Computed values

## Na4Cu3FeO8 in R-3m
HSE results
calculated E_gap: 2.02 eV

## Sr2Ag3AuIn4 in P-4m2
r²SCAN results
ratio of absorption cross-section to particle volume for a small sphere suspended in water at wavelengths of 400 to 700 nm: 32 μm²/μm³
ratio of absorption cross-section to particle volume for a small sphere suspended in water at wavelengths of 700 to 1350 nm: 4.0 μm²/μm³